DFT results

At the PET-OMat-S (machine-learned potential) level, Al3AuCuNiY3 (P-6) shows a formation enthalpy of -0.64 eV atom⁻¹. According to GGA-PBEsol, ordered Sr2Zn0.5Cd0.5Bi2 (Cm) has a formation enthalpy of -0.72 eV atom⁻¹. At the WC level, GaIr2Sc (Fm-3m) (-1% biaxial strain in the (110) plane) shows a calculated energy gap of 0.00 eV. At the GGA-PBEsol level, GeSn2Zr3 (P3m1) shows a formation enthalpy of -0.15 eV atom⁻¹. At the GGA-PBEsol level, GeSi5N8 (F-43m) (+0.8% uniaxial strain along [111]) (remark: without LO-TO splitting) shows a highest-frequency Γ mode without LO–TO splitting of 952 1/cm. According to PET-OMat-S (machine-learned potential), Al5N2As3 (I-4m2) has a formation enthalpy of -0.58 eV atom⁻¹. At the SG4 level, ordered Cs0.5Na0.5Br (R-3m) (at 3 GPa) shows a volume per atom of 30.8 Å³/atom. At the HSE06 level, Cl6K3Sc (R-3) shows a volume per atom of 31.2 Å³/atom.